Crystal; Symmetry; Case; Theory; Remark; E_form at the VBM (q = 0) [eV]; E_form at the VBM (q = -1) [eV]; Defect formation energy at mid-gap [eV]
HZO; P-1; substitutional Ce on the Zr site, ordered alloy, at the chemical-potential limit that minimizes the defect formation energy, μ_Ce = -8.97 eV and μ_Zr = -9.04 eV referenced to the elements; r2SCAN with HSE06 band edges; not checked against measurements; 0.88; 4.64; 0.88